When β-magnesium molybdate (+4.5% [100] uniaxial strain) is calculated with HSE06 hybrid DFT, the a is 10.76 Å, the unit-cell parameter b is 9.146 Å, the cell length c is 6.978 Å, the mass per unit volume is 3.733 g/cm^3, the avg. NN distance rNN is 1.803 Å and the minimum distance from Mo to its nearest neighbors is 1.727 Å.
We ran DFT (PBEsol) on Sc6IrCo5 (Cmmm) (+1.5% [001] uniaxial strain) and found that its a is 4.361 Å, its unit-cell parameter b is 13.07 Å, its cell length c is 6.279 Å, its mass per unit volume is 7.022 g/cm^3, its avg. NN distance rNN is 2.666 Å and its minimum distance from Sc to its nearest neighbors is 2.659 Å.
When Mg3Y2Co2 (C2/m) (under biaxial strain of +3% in the (010) plane) is calculated with r2SCAN meta-GGA, the a is 10.38 Å, the unit-cell parameter b is 4.031 Å, the cell length c is 7.128 Å, the mass per unit volume is 4.156 g/cm^3, the avg. NN distance rNN is 2.620 Å and the minimum distance from Y to its nearest neighbors is 2.858 Å.
We ran r2SCAN meta-GGA on Au2Co2TeO6 (C2/m) and found that its a is 5.347 Å, its unit-cell parameter b is 9.278 Å, its cell length c is 6.336 Å, its mass per unit volume is 8.004 g/cm^3, its avg. NN distance rNN is 1.987 Å and its β (conventional cell) is 103.9 degrees.
When BaAuAlF6 (P312) (at p = 1.5 GPa) is calculated with HSE06 hybrid DFT, the a is 5.793 Å, the cell length c is 5.029 Å, the mass per unit volume is 5.400 g/cm^3, the avg. NN distance rNN is 1.974 Å and the average distance from the Au site to its 6 nearest neighbors is 2.456 Å.
When C20H16Br2 (P-1) (at p = 4.5 GPa) is calculated with HSE06+D3, the a is 3.863 Å, the unit-cell parameter b is 7.146 Å, the cell length c is 12.07 Å, the mass per unit volume is 2.121 g/cm^3, the avg. NN distance rNN is 1.175 Å and the minimum distance from H to its nearest neighbors is 1.077 Å.
When CoNi (R-3m) (at p = 9 GPa) is calculated with r2SCAN meta-GGA, the a is 2.422 Å, the cell length c is 12.05 Å, the mass per unit volume is 9.576 g/cm^3, the avg. NN distance rNN is 2.422 Å and the average distance from the Ni site to its 12 nearest neighbors is 2.434 Å.
When Ce2PtRh5B2 (I4/mmm) is calculated with DFT (PBEsol), the a is 5.955 Å, the cell length c is 8.386 Å, the mass per unit volume is 11.29 g/cm^3 and the avg. NN distance rNN is 2.269 Å.
We ran HSE06 hybrid DFT on Cd5SSeTe3 (Cm) (under biaxial strain of +4.5% in the (001) plane) and found that its a is 24.43 Å, its unit-cell parameter b is 4.685 Å, its cell length c is 5.912 Å, its mass per unit volume is 5.375 g/cm^3, its avg. NN distance rNN is 2.715 Å and its minimum distance from Cd to its nearest neighbors is 2.584 Å.
When Pb4Sb6S13 (P1) (at 0.5 GPa) is calculated with r²SCAN+rVV10, the a is 4.001 Å, the unit-cell parameter b is 16.38 Å, the cell length c is 17.36 Å, the mass per unit volume is 5.831 g/cm^3, the avg. NN distance rNN is 2.560 Å and the minimum distance from Sb to its nearest neighbors is 2.425 Å. In the lab, Pb4Sb6S13 (robinsonite, triclinic, P-1) at ambient pressure shows a density of 5.74 g/cm³ (X-ray density).
When TiCo4Al3 (I4/mmm) (at p = 3 GPa) is calculated with r2SCAN meta-GGA, the a is 4.023 Å, the cell length c is 11.42 Å, the mass per unit volume is 6.552 g/cm^3, the avg. NN distance rNN is 2.454 Å, the minimum distance from Co to its nearest neighbors is 2.447 Å and the maximum distance from Co to its first-shell neighbors is 2.475 Å.
We ran r2SCAN meta-GGA on NiMo2Si2 (C2/m) (+2% [001] uniaxial strain) and found that its a is 9.813 Å, its unit-cell parameter b is 3.459 Å, its cell length c is 9.066 Å, its mass per unit volume is 7.645 g/cm^3, its avg. NN distance rNN is 2.308 Å and its minimum distance from Si to its nearest neighbors is 2.151 Å.